Calculated properties

LDA predicts that wz-Al0.67Sc0.33N with a cation-site Lu concentration of 16.7% (cell and ions relaxed to zero stress, single Al24Sc16Lu8N48 SQS cell) (remark: the same calculation in HSE06 missed its lab check) has a calculated bandgap (counting any defect levels) of 2.40 eV.